Simulation summary

formula & symmetry & case & method & remark & result \\
\hline
4H-SiC & - & carbon-oxygen pair (C$_{Si}$–O$_{C}$), 4H polytype, charge +1, Cs symmetry, local vibrational mode: the 3rd highest of 3, mostly of atoms other than the defect's C and O, in a phonon gap & PBEsol at r²SCAN's lattice & its lab check passed, but had no case like this & ω$_{harm}$ 688 1/cm \\
alpha-Al$_2$O$_3$ & - & carbon-zinc pair (C$_{O}$–Zn$_{Al}$), charge +2, C1 symmetry, local vibrational mode: the 2nd highest of 2, an asymmetric O-C-O stretch & RPBE at r²SCAN's lattice & its lab check passed, but had no case like this & ω$_{harm}$ 927 1/cm \\
low-cristobalite SiO$_2$(101) (single-silanol coverage: 4.9 nm⁻²) & - & band of the bend of OH bonded to Si (mixed with the symmetric Si-O stretch of OH bonded to Si; the 3rd highest in wavenumber of 3 such; one mode per cell) at the reacting site after the step Si-O-H* + HfCl4 → Si-O-HfCl3* + HCl (earlier: SiCl4 binds at O-H and loses Cl as HCl, then H2O replaces the grafted group's Cl with OH, releasing HCl (three times)), 1.6 nm² supercell & r²SCAN+rVV10 & such values missed their lab check in r2SCAN+rVV10; the product may have lower forms & harmonic vibrational wavenumber ν̃ 809 1/cm \\
adsorbate-free Ru(0001) & - & band of the C-H stretch of CH3 bonded to N (the 4th highest in wavenumber of 7 such; 5 modes per cell) at the reacting site after the step Ta(NMe2)5 → Ta(NMe2)4* + NMe2*, 1.0 nm² supercell & r²SCAN+rVV10 & such values missed their lab check in r2SCAN+rVV10; the product may have lower forms & intensity-weighted ⟨ν̃_harm⟩ 2964 1/cm; anharmonic wavenumber estimated from a Morse potential 2826 1/cm; harmonic frequency ω of the deuterated analog (D for H) 2175 1/cm \\
amorphous HfO$_2$ surface with 6.7 OH groups per nm² & - & band of the bend of OH bonded to two Hf (the 2nd highest in wavenumber of 5 such; one mode per cell) at the reacting site after the step O-H* + O-HfCl3* → (O)2HfCl2* + HCl (earlier: HfCl4 binds at O-H and loses Cl as HCl), 1.2 nm² supercell & PBEsol & such values missed their lab check in r2SCAN+rVV10; one small patch, and a learned potential made the glass; the product may have lower forms & harmonic vibrational wavenumber ν̃ 875 1/cm \\
amorphous InGaZnO$_4$ surface with 6.9 OH groups per nm² & - & band of the O-H stretch of hydrogen-bonded OH bonded to Al and In (one mode per cell) at the reacting site before the step O-AlCl2* + H2O → O-AlCl(OH)* + HCl (earlier: AlCl3 monomer binds at O-H and loses Cl as HCl), 1.2 nm² supercell & PBEsol & such values missed their lab check in r2SCAN+rVV10; one small patch, and a learned potential made the glass & harmonic vibrational wavenumber ν̃ 2655 1/cm \\
adsorbate-free Mo(110) & - & band of the bend of NH bonded to three Mo (2 modes per cell) at the reacting site after the step NH2* → NH* + H* (earlier: NH2 is adsorbed alone), 1.1 nm² supercell & r²SCAN+rVV10 & such values missed their lab check in r2SCAN+rVV10; the product may have lower forms & intensity-weighted ⟨ν̃_harm⟩ 668 1/cm; harmonic frequency ω of the deuterated analog (D for H) 496 1/cm \\
(10$\bar{1}$0) face of beta-Si$_3$N$_4$ carrying 4.5 NH$_2$ sites and 4.5 NH sites per nm² & - & band of the antisymmetric N-H stretch of hydrogen-bonded NH2 bonded to Si (one mode per cell) at the reacting site after the step N-H* + HfCl4 → N-HfCl3* + HCl, 1.3 nm² supercell & rev-vdW-DF2 & such values missed their lab check in r2SCAN+rVV10; the product may have lower forms & harmonic vibrational wavenumber ν̃ 3426 1/cm \\
molybdenite (MoS$_2$) & P6$_3$/mmc & carbon-carbon pair (C$_{S}$–C$_{S}$), 2H polytype, at the measured lattice, charge -2, D3h symmetry, local vibrational mode: the highest of 4, shared by the defect's C and C & HSE06 & - & ω$_{harm}$ 766 1/cm \\
GaN & - & silicon-fluorine pair (Si$_{Ga}$–F$_{i}$), charge 0, Cs symmetry, local vibrational mode: the 10th highest of 10 found about its light atoms, in a phonon gap & r²SCAN & its lab check passed, but had no case like this; further local modes may be missing & ω$_{harm}$ 383 1/cm; harmonic wavenumber for ²⁸Si → ³⁰Si isotopic substitution at the Si atom of the defect 382 1/cm \\
H-terminated Ge(110) (apart from the reaction site) & - & band of the Ge-H stretch of GeH bonded to three Ge (2 modes per cell) beside the reacting site before the step H2S(g) → SH* + H* (at two bonded surface atoms (bare Ge and bare Ge)), 1.4 nm² supercell & PBEsol & - & intensity-weighted ⟨ν̃_harm⟩ 1971 1/cm \\
OH/H-terminated Si(100)-(2×1) (one of each per dimer, all OH on the same side of the dimer row) & - & band of the Si-H stretch of SiH bonded to three Si (2 modes per cell) at the reacting site after the step O-H* + O-MoO2Cl* → (O)2MoO2* + HCl (earlier: MoO2Cl2 binds at O-H and loses Cl as HCl), 1.2 nm² supercell & rev-vdW-DF2 & the product may have lower forms & intensity-weighted ⟨ν̃_harm⟩ 2103 1/cm \\
zinc-blende GaP & F-43m & Si on Ga's site next to a vacancy of Ga, charge 0, Cs symmetry, local vibrational mode: the highest of 4, mainly a stretch of P-Si & HSE06 at r²SCAN's lattice & the ground state's spin is unsure & ω$_{harm}$ (64-site cell, 1 k-point) 490 1/cm \\